First-principles data

Crystal	Case	Functional	Remark	⁶⁷Zn quadrupole coupling constant (C_Q) [MHz]
amorphous InGaZnO4 (cooled at 3 K/ps)	Zn atom (bonded to 5 O at 1.91 to 2.49 Å), defect-free, quenched sample 5	HSE06 on r²SCAN geometries	such values missed their lab check; a learned potential made the glass	25.0